Simulation summary

- Ge(100)-(2×1):SH,H with one SH and one H per dimer and the SH groups aligned along one side of the row, reaction S-H* + Si2Cl6 → S-Si(SiCl3)Cl2* + HCl (first ligand exchange; SiCl3 = trichlorosilyl), 1.28 nm² slab cell: transition-state theory on r2SCAN+rVV10 (remark: this method missed its lab check on barriers) log10(k/s⁻¹) from the adsorbed state at 300 °C 4.0, log10(k/s⁻¹) from the adsorbed state at 400 °C 5.2
- hydroxylated α-cristobalite SiO2(101) (single silanols, 4.9 OH/nm²), reaction O-Pd(acac)* + HCOOH → O-Pd(O2CH)* + Hacac (co-reactant's ligand exchange; following O-H* + Pd(acac)2 → O-Pd(acac)* + Hacac; the grafted Pd is bonded to one O and one OH of the surface), periodic cell with a 1.63 nm² cross section: transition-state theory on HSE06-D3(BJ)//r2SCAN+rVV10 with a ωB97M-V cluster correction (remark: r2SCAN+rVV10 missed its lab check on barriers; the products lie above the transition state) log10(k/s⁻¹) from the adsorbed state at 300 °C 1.7, log10(k/s⁻¹) from the adsorbed state at 400 °C 3.4
- (10-10) face of beta-Si3N4 carrying 4.5 NH2 and 4.5 NH groups per square nanometer, etch step (*N)2SiF2 + HF(g) + HF(g) → (*N)SiF3 + *NH + HF(g) (HF breaking the Si-N back bond, with a second HF as the proton's relay; once the site has reacted with 1 HF), periodic slab with a lateral area of 1.32 nm²: transition-state theory on rev-vdW-DF2//r2SCAN+rVV10 (remark: r2SCAN+rVV10 missed its lab check on barriers; a higher saddle may lie on the way; a proton is already shared or passed in the adsorbed state) log10(k/s⁻¹) for barrier crossing from the adsorbed state at 25 °C -21.1, log10(k/s⁻¹) for barrier crossing from the adsorbed state at 250 °C -6.6, log10(k/s⁻¹) for barrier crossing from the adsorbed state at 600 °C 1.1